{"compound": "Ba2MnTe3", "space_group": "Pnma, orthorhombic", "system": "Sb(Te) defect (site 3 of 3), site fraction 1/24", "method": "PBEsol", "remark": "not the ground state", "net μ_spin per cell [μB]": 39, "maximum local spin moment [μB]": 4.201}
{"compound": "Cs4RuO4", "space_group": "C2/m, monoclinic", "system": "(010) facet, 9.9 Å slab", "method": "PBEsol", "E_surf [J m-2]": 0.42}
{"compound": "In3AlSb4", "space_group": "R3m", "method": "DD-r²SCANH", "calculated largest spacing between adjacent energy levels near the Fermi level [eV]": 0.706, "calculated gap between the highest occupied and lowest unoccupied levels [eV]": 0.706}
{"compound": "LaAuIn5", "space_group": "P4/mmm, tetragonal", "system": "Cd(In) defect (12-fold site), site fraction 1/20", "method": "r2SCAN", "ΔE_sub [eV]": 0.13}
{"compound": "Ca3FeN3", "space_group": "Cmcm, orthorhombic", "system": "(001) facet, 9.9 Å slab", "method": "MS1", "net magnetic moment μ [μB/atom]": 0.43}
{"compound": "Y3CoTe", "space_group": "P21/m, monoclinic", "system": "(010) facet, 9.7 Å slab", "method": "HISS+SOC", "density of states within about 0.2 eV of the Fermi energy [states/eV per atom]": 0.533}
{"compound": "TaNb3C2", "space_group": "Pmn21, orthorhombic", "method": "SG4", "density of states within about 0.4 eV of the Fermi energy [states/eV per atom]": 0.385}
{"compound": "SrLa2S2F4", "space_group": "I4/mmm, tetragonal", "system": "Ba(La) defect, site fraction 1/10", "method": "PBEsol", "remark": "doubtful", "net μ_spin per cell [μB]": 0.488, "maximum local spin moment [μB]": 0.048}
{"compound": "LiInSi2O6", "space_group": "C2/c, monoclinic", "system": "(001) facet, 10.1 Å slab", "method": "vdW-DF-C09", "remark": "doubtful: it includes the strain energy of another functional's geometry", "E_surf [J m-2]": 1.60}
{"compound": "Ni3Pd2Ag3", "space_group": "C2, monoclinic", "method": "PBEsol", "Pd–neighbour distance averaged over the 12 closest atoms [Å]": 2.694, "Ni–neighbour distance averaged over the 12 closest atoms [Å]": 2.688}
{"compound": "SrMnNiGe2", "space_group": "I-4m2, tetragonal", "system": "neutral V(Mn) defect, pure-element reservoirs, 25-atom supercell", "method": "MACE-MPA-0 (machine-learned potential)", "formation energy E_f [eV]": 0.44}
{"compound": "Ga2SeS", "space_group": "P2/m, monoclinic", "method": "HISS", "calculated band gap [eV]": 2.46}
{"compound": "ScMoB2", "space_group": "Amm2", "system": "(010) surface, 8.1 Å film", "method": "HSE06", "remark": "doubtful: it includes the strain energy of another functional's geometry", "E_surf [J m-2]": 3.42}
{"compound": "SrPb2Te3", "space_group": "P-3m1, trigonal", "system": "neutral V(Te) defect (next to 6 Pb), pure-element reservoirs, 24-atom supercell", "method": "r2SCAN", "formation energy E_f [eV]": 2.60}
{"compound": "SrAgAl2Si", "space_group": "Imm2, orthorhombic", "system": "(100) facet, 4.2 Å slab", "method": "HISS+SOC", "density of states within about 0.2 eV of the Fermi energy [states/eV per atom]": 0.360}
{"compound": "Sr2Rh3PtGa4", "space_group": "P-4m2, tetragonal", "system": "neutral V(Ga) defect (site 2 of 3), pure-element reservoirs, 30-atom supercell", "method": "r²SCAN+rVV10", "formation energy E_f [eV]": 2.19}
{"compound": "uranium diboride (UB2)", "space_group": "P6/mmm, hexagonal", "system": "(10-11) facet, 11.0 Å slab", "method": "r2SCAN", "electron work function [eV]": 3.18, "lab value": "UB2 (P6/mmm): work function = 3.3 eV (extrapolated to 0 K from linear high-temperature dependence)"}
{"compound": "Y2CI2", "space_group": "R-3m, rhombohedral", "system": "two-dimensional crystal, 2 monolayers", "method": "LDA", "E_vac − E_VBM [eV]": 5.30}
{"compound": "Mg3V2O8", "space_group": "R-3m", "system": "(0001) surface, 9.1 Å film", "method": "TASK", "calculated direct gap Eg,dir [eV]": 1.903, "lab value": "bulk Mg3V2O8 (Cmce): optical gap = 3.85 eV (fundamental absorption boundary, optical absorption)"}
{"compound": "HfRh3Ge2", "space_group": "P63/mmc, hexagonal", "method": "PBEsol", "E_form [eV atom⁻¹]": -0.79}
{"compound": "titanium orthosilicate (TiSiO4)", "system": "slab cut parallel to the (010) plane, ca. 9 Å thick, in the ordered crystal's own setting, outermost O sites occupied by Se", "method": "HSE06", "remark": "doubtful: the run may have ended in a false, metastable or unconverged electronic or spin state", "density of states within about 0.2 eV of the Fermi energy [states/eV per atom]": 0.120, "spin polarization P close to the Fermi level [%]": 52.30, "maximum local spin moment [μB]": 0.657}
{"compound": "AsP3Te6", "space_group": "Cm, monoclinic", "method": "rVV10", "bulk modulus [GPa]": 30}
{"compound": "L10 NiPt", "space_group": "P4/mmm, tetragonal", "system": "Ag(Ni) defect, site fraction 1/16", "method": "PBEsol", "density of states within about 0.4 eV of the Fermi energy [states/eV per atom]": 1.474, "spin polarization P close to the Fermi level [%]": -33.23, "net μ_spin per cell [μB]": 15.59, "maximum local spin moment [μB]": 0.754}
{"compound": "HfZrCGe", "space_group": "P-6m2, hexagonal", "system": "Nb(Zr) defect, site fraction 1/8", "method": "GAM", "density of states within about 0.4 eV of the Fermi energy [states/eV per atom]": 0.319}
{"compound": "Ca4GeS5", "space_group": "I4", "method": "TASK", "mh* (harmonic average over directions) [mₑ]": 0.860}
{"compound": "MgCdS2", "space_group": "Pmc21, orthorhombic", "system": "(110) facet, 14.1 Å slab", "method": "PET-OMat-S (machine-learned potential)", "E_surf [J m-2]": 0.42}
{"compound": "Pd5Au2Zn2", "space_group": "C2/m, monoclinic", "system": "(010) facet, 4.0 Å slab", "method": "r2SCAN", "density of states within about 0.2 eV of the Fermi energy [states/eV per atom]": 0.464}
{"compound": "Mg2Rh2Si", "space_group": "P4/mbm", "system": "neutral C interstitial, 40-atom cell, from the pure elements", "method": "BEEF-vdW", "remark": "doubtful: it includes the strain energy of another functional's geometry", "formation energy E_f [eV]": 1.58}
{"compound": "TaMnCo2", "space_group": "Fm-3m, cubic", "system": "neutral V(Mn) defect, pure-element reservoirs, 32-atom supercell", "method": "PBEsol", "formation energy E_f [eV]": 2.04}
{"compound": "Mg2Rh", "space_group": "P-62m, hexagonal", "system": "Ag(Mg) defect (12-fold site), site fraction 1/18", "method": "BEEF-vdW", "density of states within about 0.4 eV of the Fermi energy [states/eV per atom]": 0.366}
{"compound": "A15 V3Au", "space_group": "Pm-3n", "system": "Na substituting for Au, 1 in 8", "method": "r2SCAN", "lattice constant a [Å]": 4.849, "doped-site bond distance d_avg, averaged over the 12 nearest neighbours [Å]": 2.745, "volumetric strain based on volume per atom [%]": 0.522}
{"compound": "half-Heusler TiIrAs", "space_group": "F-43m, cubic", "method": "SevenNet-l3i5+D3(BJ) (machine-learned potential)", "average volume per atom [A^3/atom]": 17.2}